Calculated properties

Crystal & Symmetry & System & Method & Remark & Result \\
\hline
MnFe$_2$Pt$_4$Ni$_4$ & Immm & - & optPBE-vdW & - & DOS within ~0.4 eV of E$_F$ 1.117 states/eV per atom; spin polarization P close to the Fermi level -27.94 %; largest atomic spin magnetic moment 3.437 μB \\
Co$_2$PtNi$_2$Al$_5$ & P4mm & neutral $\mathrm{Pt_{Al}}$ center (next to 5 Al, 4 Ni and 4 Pt), calculated in a cell of 40 atoms & r2SCAN & - & DOS within ~0.4 eV of E$_F$ 0.462 states/eV per atom \\
Fe12B5Si & Immm & neutral B-on-Fe antisite (14-fold site), 36-atom cell, from the pure elements & r2SCAN+rVV10 & doubtful: it includes the strain energy of another functional's geometry & E$_f$ 2.42 eV \\
Ca$_2$Mg$_4$Zn(0001) slab & R$\bar{3}$m & 14.8 Å thick layer & LDA & - & DOS within ~0.2 eV of E$_F$ 0.699 states/eV per atom \\
ZrNb$_2$Pt & Ama2 & - & PET-OMAD-S (machine-learned potential) & - & compression modulus 173 GPa \\
ordered Sr$_{0.5}$Ca$_{0.5}$PdP & Pmm2 & - & PBEsol & - & compression modulus 85 GPa \\
V2MoCr & P4/mmm & neutral Cr vacancy, 32-atom cell & PBEsol & - & DOS within ~0.4 eV of E$_F$ 0.945 states/eV per atom \\
Mg2La3In4 & C2/m & (010) surface, 9.9 Å film & SG4 & - & calculated E$_g$ 0.00 eV \\